Calculated properties

tetragonal FeCaPN (P4/nmm), (100) slab, 7.3 Å thick layer by HSE06 hybrid DFT => net magnetization 0.38 μB/atom
Mg4Co (C2/c) by r2SCAN meta-GGA => net magnetization 0.27 μB/atom